DFT results

compound, system, functional, remark, "E_slab+ads − E_slab − E_ads,free [eV]"
SiMe3(OEt) adsorbed on amorphous SiO2 with 2.1 OSiMe3 and 2.1 OH per nm², "non-dissociative adsorption, θ = 0.69 nm⁻²", rev-vdW-DF2//r2SCAN+rVV10, "not checked against measurements; one small patch, and a learned potential made the glass; the surface is metastable, as it has a lower form", -0.97